Calculated properties

According to DFT-r2SCAN, Ca2In5Sn (Pbam) has a G-modulus of 21.0 GPa, a modulus of elasticity of 54.3 GPa, a Poisson ratio (ν) of 0.29, a mass per unit volume of 6.20 g/cm3, an inverse volume compressibility of 43.5 GPa and a universal anisotropy factor AU of 0.19. According to DFT-r2SCAN, rhombohedral barium hexafluoroplumbate (R-3) has a G-modulus of 23.9 GPa, a modulus of elasticity of 60.3 GPa, a Poisson ratio (ν) of 0.26, a mass per unit volume of 6.32 g/cm3, an inverse volume compressibility of 42.1 GPa and a universal anisotropy factor AU of 1.3.